First-principles data

Compound; Symmetry; Case; Theory; Result
Sc2S3; Fddd; (010) surface, 5.1 Å film; DFT-r2SCAN; E_surf 0.54 J/m²
intermetallic Ag4Cu3; R-3m, No. 166; V_Ag^× center (next to 9 Ag and 3 Cu), 28-atom cell; TM; electronic density of states near the Fermi level (within about 0.4 eV) 0.290 states/eV per atom